DFT results

## Al2In3LaTe6 (Cm)
r2SCAN results
enthalpy of mixing ΔH_mix from the R3m end members LaInTe2 and AlInTe2: 44.84 meV per atom